Calculated properties

compound; space group; system; theory; remark; result
CuH₂K; C2/m; Ag-for-Cu substitution, sublattice concentration 1/8; DFT-PBEsol; -; "unit-cell edge length a 11.10 Å; length of lattice vector b 4.697 Å; cell parameter along the c axis 5.619 Å; average distance from the dopant site to its 4 nearest neighbors 1.911 Å; volume change per atom 2.474 %"
ordered MoS₀.₅SeTe₀.₅; -; Br-for-S substitution in a sheet, Br doping level: 25%; HSE12s; doubtful: the k-mesh, or the interpolation on it, may be too coarse; E_vac − E_VBM 4.6 eV